Simulation summary

Q: What does GGA-PBEsol give for a single Ru adatom on clean AlN(10$\bar{1}$0) (remark: the same calculation in r2SCAN+rVV10 missed its lab check on barriers; assumes that the spin changes freely along the path; functionals disagree on its spin)?
A: The adatom migration barrier for hopping in the second most favorable direction is 1.630 eV.